First-principles data

formula	symmetry	case	theory	result
trigonal Rh$_{5}$Co	P$\bar{3}$m1	+1% (0001) biaxial strain, out-of-plane dimension fixed	PBEsol+DMFT	highest long-lived on-site d-electron moment in the paramagnetic (PM) phase 1.035 μ_B; largest unscreened (instantaneous) d-shell local moment 1.774 μ_B; QP mass enhancement 1.678
monoclinic Co$_{2}$Pt$_{2}$Ni$_{3}$	C2/m	-	PBEsol+DMFT	highest long-lived on-site d-electron moment in the paramagnetic (PM) phase 1.168 μ_B; largest unscreened (instantaneous) d-shell local moment 1.747 μ_B; QP mass enhancement 2.369
tetragonal Co$_{4}$Al$_{3}$Ge	P4/mmm	under 10 GPa pressure	PBEsol+DMFT	highest long-lived on-site d-electron moment in the paramagnetic (PM) phase 0.268 μ_B; largest unscreened (instantaneous) d-shell local moment 1.324 μ_B; QP mass enhancement 1.475
trigonal VRu$_{2}$WN$_{4}$	P3m1	-	PBEsol+DMFT	highest long-lived on-site d-electron moment in the paramagnetic (PM) phase 0.361 μ_B; largest unscreened (instantaneous) d-shell local moment 1.707 μ_B; QP mass enhancement 1.228
tetragonal ZrTi$_{7}$Au$_{2}$Ag$_{2}$	I4mm	-	PBEsol+DMFT	highest long-lived on-site d-electron moment in the paramagnetic (PM) phase 0.111 μ_B; largest unscreened (instantaneous) d-shell local moment 1.677 μ_B; QP mass enhancement 1.153
rhombohedral Co$_{5}$Cu$_{3}$	R$\bar{3}$m	-	PBEsol+DMFT	highest long-lived on-site d-electron moment in the paramagnetic (PM) phase 1.045 μ_B; largest unscreened (instantaneous) d-shell local moment 1.650 μ_B; QP mass enhancement 2.591
tetragonal Ti$_{2}$FeIr$_{2}$CuGa$_{2}$	P$\bar{4}$m2	ε$_{biax}$ = -1.5% in the (001) plane	PBEsol+DMFT	highest long-lived on-site d-electron moment in the paramagnetic (PM) phase 0.814 μ_B; largest unscreened (instantaneous) d-shell local moment 1.860 μ_B; QP mass enhancement 1.621
orthorhombic Fe$_{3}$Co$_{3}$PdNi$_{5}$	Pmm2	under 16 GPa pressure	PBEsol+DMFT	highest long-lived on-site d-electron moment in the paramagnetic (PM) phase 2.376 μ_B; largest unscreened (instantaneous) d-shell local moment 2.650 μ_B
tetragonal Ni$_{2}$AuZn	I4/mmm	-2.25% (001) biaxial strain, out-of-plane dimension fixed	PBEsol+DMFT	highest long-lived on-site d-electron moment in the paramagnetic (PM) phase 0.166 μ_B; largest unscreened (instantaneous) d-shell local moment 0.958 μ_B; QP mass enhancement 1.725
Ir3Co4	Immm	at 9 GPa	PBEsol+DMFT	highest long-lived on-site d-electron moment in the paramagnetic (PM) phase 0.420 μ_B; largest unscreened (instantaneous) d-shell local moment 1.537 μ_B; QP mass enhancement 1.550
tetragonal Mg$_{3}$NbAu$_{4}$	P4/mmm	ε$_{biax}$ = -1% in the (001) plane	PBEsol+DMFT	highest long-lived on-site d-electron moment in the paramagnetic (PM) phase 0.173 μ_B; largest unscreened (instantaneous) d-shell local moment 1.797 μ_B; QP mass enhancement 1.089
rhombohedral KRhSe$_{2}$	R$\bar{3}$m	-	PBEsol+DMFT	highest long-lived on-site d-electron moment in the paramagnetic (PM) phase 0.000 μ_B; largest unscreened (instantaneous) d-shell local moment 1.167 μ_B